First-principles data

According to rev-vdW-DF2, a neutral lead-site vacancy (VPb) in Cd₃PbSeTe₃ [#25] (vs. pure elements, 32 atoms/cell) (remark: doubtful: it includes the strain energy of another functional's geometry) has a formation energy E_f of 1.17 eV.
At the r²SCAN level, AsBaCaCdP [#36] shows a calculated lowest direct band-gap energy E_dir of 1.311 eV.
According to HSE03, BCIn₂Ni₂Rh₄ [#139] has a Voigt–Reuss–Hill shear modulus of 60.58 GPa, a VRH Young's modulus of 166.1 GPa, a highest Γ-point phonon frequency of the simulation cell of 713.4 cm-1, an E_mix (ref. Rh₂NiInB and Rh₂NiInC, both P4/mmm) of -0.308 meV per atom, an isotropic Poisson ratio (VRH) of 0.371 and a longitudinal acoustic velocity (polycrystalline average) of 5.419 km/s.
According to r²SCAN+SOC, MgSbZr (001) [#139] (thickness t = 14.7 Å) (remark: doubtful: it includes the strain energy of another functional's geometry) has a specific surface energy of 0.57 J/m².
According to MVS, Ga₂NiSc [#63] has a mean density of states in a window of roughly ±0.4 eV centred on EF of 0.376 states/eV per atom.
According to r²SCAN+D4, Al₃BNP₃ (010) [#8] (thickness t = 5.2 Å) has an IP of 5.33 eV.
According to PBEsol+SOC, AsNdOZn [#129] has a magnetic moment per atom of 0.74 μ_B/atom.
According to HSE06, Nb₅Ta₂ (110) [#139] (thickness t = 11.6 Å) has a mean density of states in a window of roughly ±0.2 eV centred on EF of 1.093 states/eV per atom.
At the PET-OMAD-S (machine-learned potential) level, In₄PdSr (100) [#11] (thickness t = 8.8 Å) shows a specific surface energy of 0.76 J/m².
According to PBEsol, F₃MoNa₃O₃ [#146] has an incompressibility of 47 GPa.
According to HSE06, substitutional nitrogen on the oxygen site (NO) (site 14 of 15) in Magnéli phase O₁₅Ti₈ (substitution level 1/30) has a total magnetic moment per cell of 3 μ_B and a largest on-site spin moment of 0.519 μ_B.
According to PBEsol, the (10-11) surface of MoPd4 [R-3m] (4.7 Å film) has a specific surface energy of 2.06 J/m².